DFT results

* metallic silver (Ag): WC (remark: doubtful) N(E) within ~0.2 eV of EF 0.260 states/eV per atom
* BiNbTe4 [P-6m2, hexagonal]: DFT-LDA N(E) within ~0.2 eV of EF 0.865 states/eV per atom
* NbTa5IrPt [Pmm2, orthorhombic], (100) in-plane biaxial strain of +1%: LAK N(E) within ~0.2 eV of EF 0.699 states/eV per atom
* HfTi3Si4 [Pmmm], +3% biaxial strain in the (001) plane: vdW-DF2 N(E) within ~0.2 eV of EF 0.581 states/eV per atom
* epsilon-titanium(II) hydride [I4/mmm, tetragonal]: GGA-PBE N(E) within ~0.2 eV of EF 0.424 states/eV per atom, mean magnitude of the group velocity on the Fermi surface 2.183 10⁵ m/s, Drude plasma energy ħω_p averaged over directions 3.066 eV, ab-plane unscreened plasma frequency 3.011 eV, c-axis unscreened plasma energy 3.172 eV, ⟨ρλ⟩ (orientational average) 15.01 10⁻¹⁶ Ω m²
* HfWCN [P3m1, trigonal]: DFT-LDA N(E) within ~0.2 eV of EF 0.358 states/eV per atom, mean magnitude of the group velocity on the Fermi surface 3.694 10⁵ m/s
* La3ScC [Pm-3m, cubic]: GGA-PBE N(E) within ~0.2 eV of EF 1.598 states/eV per atom
* InC [Fm-3m, cubic]: GGA-PBE N(E) within ~0.2 eV of EF 0.534 states/eV per atom, mean magnitude of the group velocity on the Fermi surface 7.631 10⁵ m/s, G_Hill 57.31 GPa, E_Hill 149.1 GPa, elastic stiffness constant C11 208.8 GPa, elastic stiffness constant C12 82.31 GPa